crystal	case	method	isotropic ¹³C hyperfine coupling a [MHz]	axial ¹³C hyperfine coupling b (A∥ = a + 2b) [MHz]	net spin on the atom (in its Voronoi cell) [electrons]	net s spin on the atom (in its PAW sphere) [electrons]	net p spin on the atom (in its PAW sphere) [electrons]
4H-SiC	beryllium–nitrogen defect pair (BeSi–NC), 4H polytype, charge 0, spin 1/2, on the hexagonal site of C and the hexagonal site of Si, about Cs symmetry, nucleus: C with 1 Be at 1.81 Å and 3 Si at 1.85 to 1.87 Å, 3.17 Å from the atom with the most spin, mean of 2 alike	HSE06	13.7	6.69	0.061	0.003	0.036
cubic diamond (C)	aluminum–oxygen defect pair (AlC–OC), charge 0, spin 1/2, about Cs symmetry, nucleus: C with 3 C at 1.48 to 1.50 Å, with the most spin	HSE06	146	77.9	0.667	0.035	0.425